Computed values

## InGaSe2 in P3m1, sheet, 3 layers
r2SCAN+D3(BJ) results
remark: doubtful
ionization energy: 5.29 eV